HSE06 run on monoclinic HfO₂, Sn–Cu defect pair (Sn(Hf)–Cuᵢ), charge +2, spin 1/2, about C1 symmetry, nucleus: Cu with 4 O at 1.90 to 1.93 Å, 1 Sn at 2.53 Å and 1 Hf at 2.56 Å, part of the defect and with the most spin finished: atomic spin population (Voronoi partitioning) = 0.647 electrons, PAW-sphere p spin population of the atom = -0.006 electrons, d contribution to the site's PAW-sphere spin magnetisation = 0.667 electrons